First-principles data

hexagonal GaN, Cr substitutional on Ga, charge +1, spin 1, about C3v symmetry, nucleus: N with 4 Ga at 1.94 to 1.95 Å, 3.75 Å from the atom with the most spin, mean of 6 alike by DFT-HSE06 → isotropic ¹⁴N hyperfine coupling a 0.45 MHz, axial ¹⁴N hyperfine coupling b (A∥ = a + 2b) 0.12 MHz, quadrupole coupling eQVzz/h of ¹⁴N -0.10 MHz, field-gradient asymmetry η 0.55, net spin on the atom (in its Voronoi cell) 0.002 electrons, net p spin on the atom (in its PAW sphere) 0.001 electrons
β-N₄Si₃, complex formed by a P substitutional on Si and a missing N atom, charge +1, spin 1/2, on the N site with 3 Si at a mean 1.74 Å, about C1 symmetry, nucleus: N with 3 Si at 1.72 to 1.74 Å, 4.48 Å from the atom with the most spin by DFT-HSE06 (remark: this charge is never the stable one) → isotropic ¹⁴N hyperfine coupling a 14.0 MHz, axial ¹⁴N hyperfine coupling b (A∥ = a + 2b) 3.25 MHz, quadrupole coupling eQVzz/h of ¹⁴N -2.13 MHz, field-gradient asymmetry η 0.15, net spin on the atom (in its Voronoi cell) 0.062 electrons, net s spin on the atom (in its PAW sphere) 0.005 electrons
Si2N2O (space group Cmc21), O on N's site, charge -2, spin 1/2, about C1 symmetry, nucleus: N with 3 Si at 1.71 to 1.82 Å, 1.82 Å from the atom with the most spin by DFT-HSE06 (remark: this charge is never the stable one) → isotropic ¹⁴N hyperfine coupling a 36.6 MHz, axial ¹⁴N hyperfine coupling b (A∥ = a + 2b) 1.92 MHz, quadrupole coupling eQVzz/h of ¹⁴N -2.07 MHz, field-gradient asymmetry η 0.22, net spin on the atom (in its Voronoi cell) 0.050 electrons, net s spin on the atom (in its PAW sphere) 0.012 electrons
wurtzite AlN (space group P63mc), As on Al's site, charge -1, spin 1/2, about Cs symmetry, nucleus: N with 4 Al at 1.88 to 1.90 Å, 3.33 Å from the atom with the most spin, mean of 2 alike by DFT-HSE06 (remark: this charge is never the stable one) → isotropic ¹⁴N hyperfine coupling a 5.42 MHz, axial ¹⁴N hyperfine coupling b (A∥ = a + 2b) 0.85 MHz, quadrupole coupling eQVzz/h of ¹⁴N 0.13 MHz, field-gradient asymmetry η 0.88, net spin on the atom (in its Voronoi cell) 0.023 electrons, net s spin on the atom (in its PAW sphere) 0.002 electrons
rutile GeO2 (space group P42/mnm), N on O's site, charge +2, spin 1/2, about C1 symmetry, nucleus: N with 1 O at 1.41 Å and 2 Ge at 1.86 to 2.04 Å, part of the defect and with the most spin by DFT-HSE06 (remark: this charge is never the stable one) → isotropic ¹⁴N hyperfine coupling a 45.5 MHz, axial ¹⁴N hyperfine coupling b (A∥ = a + 2b) 42.6 MHz, quadrupole coupling eQVzz/h of ¹⁴N -5.14 MHz, field-gradient asymmetry η 0.89, net spin on the atom (in its Voronoi cell) 0.789 electrons, net s spin on the atom (in its PAW sphere) 0.026 electrons
theta-Al₂O₃ (space group C2/m), N substitutional on O, charge 0, spin 1/2, on the O site with 3 Al at a mean 1.79 Å, about Cs symmetry, nucleus: N with 3 Al at 1.82 to 1.91 Å, part of the defect and with the most spin by DD-PBE0 on HSE06 geometries → isotropic ¹⁴N hyperfine coupling a 25.9 MHz, axial ¹⁴N hyperfine coupling b (A∥ = a + 2b) 40.2 MHz, quadrupole coupling eQVzz/h of ¹⁴N 5.71 MHz, net spin on the atom (in its Voronoi cell) 0.866 electrons
α-quartz SiO2 (space group P3221), N on O's site next to N on O's site, charge +1, spin 1/2, about C1 symmetry, nucleus: N with 1 N at 1.38 Å and 2 Si at 1.81 to 1.87 Å, part of the defect and with the most spin by DD-PBE0 on HSE06 geometries → isotropic ¹⁴N hyperfine coupling a 28.1 MHz, axial ¹⁴N hyperfine coupling b (A∥ = a + 2b) 25.6 MHz, quadrupole coupling eQVzz/h of ¹⁴N 3.88 MHz, net spin on the atom (in its Voronoi cell) 0.469 electrons
4H-CSi, complex formed by a N substitutional on C and a N interstitial defect, 4H polytype, charge +1, spin 1/2, on the quasi-cubic site of C, about Cs symmetry, nucleus: N with 4 Si at 1.85 to 1.92 Å, part of the defect, 3.78 Å from the atom with the most spin by DD-PBE0 on HSE06 geometries → isotropic ¹⁴N hyperfine coupling a 7.66 MHz, axial ¹⁴N hyperfine coupling b (A∥ = a + 2b) 0.65 MHz, quadrupole coupling eQVzz/h of ¹⁴N -0.97 MHz, net spin on the atom (in its Voronoi cell) 0.012 electrons
bixbyite In2O3 (space group Ia-3), N on O's site next to N on O's site, charge +3, spin 1/2, about C1 symmetry, nucleus: N with 1 N at 1.18 Å and 2 In at 2.34 to 2.45 Å, part of the defect, 1.18 Å from the atom with the most spin by PBEsol on HSE06 geometries → isotropic ¹⁴N hyperfine coupling a 2.63 MHz, axial ¹⁴N hyperfine coupling b (A∥ = a + 2b) 20.2 MHz, quadrupole coupling eQVzz/h of ¹⁴N 4.53 MHz, net spin on the atom (in its Voronoi cell) 0.379 electrons
BN (space group F-43m), interstitial B, charge +2, spin 1/2, about C3v symmetry, nucleus: N with 4 B at 1.54 to 1.58 Å, 3.54 Å from the atom with the most spin, mean of 3 alike by r2SCAN on HSE06 geometries (remark: this charge is never the stable one; in a test radical the isotropic part was over 25% off the all-electron value) → isotropic ¹⁴N hyperfine coupling a 5.66 MHz, axial ¹⁴N hyperfine coupling b (A∥ = a + 2b) 0.23 MHz
β-Ga₂O₃, complex formed by a F substitutional on O and a N substitutional on O, charge +1, spin 1/2, on the O site with 3 Ga at a mean 1.91 Å and the O site with 3 Ga at a mean 1.87 Å, about C1 symmetry, nucleus: N with 3 Ga at 1.89 to 1.93 Å, part of the defect and with the most spin by DFT-HSE06 → isotropic ¹⁴N hyperfine coupling a 34.1 MHz, axial ¹⁴N hyperfine coupling b (A∥ = a + 2b) 41.6 MHz, quadrupole coupling eQVzz/h of ¹⁴N 4.15 MHz, field-gradient asymmetry η 0.17, net spin on the atom (in its Voronoi cell) 0.887 electrons, net s spin on the atom (in its PAW sphere) 0.023 electrons
ferroelectric orthorhombic HfO₂, N substitutional on O, charge +2, spin 1/2, on the O site with 3 Hf at a mean 2.10 Å, about C1 symmetry, nucleus: N with 1 O at 1.39 Å and 2 Hf at 2.10 to 2.20 Å, part of the defect and with the most spin by PBEsol on HSE06 geometries (remark: the electron may be partly the host's own) → isotropic ¹⁴N hyperfine coupling a 18.6 MHz, axial ¹⁴N hyperfine coupling b (A∥ = a + 2b) 34.8 MHz, quadrupole coupling eQVzz/h of ¹⁴N -6.59 MHz, net spin on the atom (in its Voronoi cell) 0.682 electrons
monoclinic O₂Zr (space group P2₁/c), complex formed by a N substitutional on O and a missing O atom, charge 0, spin 1/2, on the O site with 4 Zr at a mean 2.21 Å and the O site with 3 Zr at a mean 2.09 Å, about C1 symmetry, nucleus: N with 4 Zr at 2.09 to 2.24 Å, part of the defect, 4.41 Å from the atom with the most spin by r2SCAN on HSE06 geometries (remark: in a test radical the isotropic part was over 25% off the all-electron value) → isotropic ¹⁴N hyperfine coupling a 2.38 MHz, axial ¹⁴N hyperfine coupling b (A∥ = a + 2b) 1.58 MHz
wurtzite ZnO (space group P63mc), N on O's site next to interstitial H, charge +1, spin 1/2, about Cs symmetry, nucleus: N with 1 H at 1.03 Å and 3 Zn at 1.98 to 2.30 Å, part of the defect and with the most spin by DD-PBE0 on HSE06 geometries → isotropic ¹⁴N hyperfine coupling a 25.9 MHz, axial ¹⁴N hyperfine coupling b (A∥ = a + 2b) 35.9 MHz, net spin on the atom (in its Voronoi cell) 0.715 electrons